Calculated properties

* orthorhombic TaNbNi [Ima2]: LDA (remark: doubtful: it includes the strain energy of another functional's geometry) ΔH<sub>mix</sub> relative to Ta<sub>2</sub>Ni (I4/mcm) and Nb<sub>2</sub>Ni (I4/mcm) 1.112 meV atom⁻¹